DFT results

Formula & Space group & Case & Theory & Surface energy [J/m²] \\
\hline
(010)-oriented calcium magnesium tungstate surface & #14 & t$_{film}$ = 5.6 Å & r2SCAN meta-GGA & 1.31 \\